Formula	Case	Functional	Magnetic moment within the Ge's atomic spheres (at 13.26 fs) [μB]	Magnetic moment within the Ge's atomic spheres (at 24.39 fs) [μB]	Magnetic moment within the Ge's atomic spheres (at 39.78 fs) [μB]	Magnetic moment within the Ge's atomic spheres (at 58.18 fs) [μB]	Magnetic moment within the Ge's atomic spheres (at 75.94 fs) [μB]	Magnetic moment within the Ge's atomic spheres (at 99.55 fs) [μB]
clean Si0.5Ge0.5(100) with the p(2×2) buckled-dimer reconstruction	recoil ejection of Ge from the surface, kick along the outward normal to the Ge atom, which has 2 Ge-Ge and 1 Ge-Si bonds to the surface and is outermost, 1.22 nm² cell at 0 K, one trajectory after a recoil of 7.518 eV	r²SCAN molecular dynamics	0.00	0.00	0.31	0.48	0.55	0.62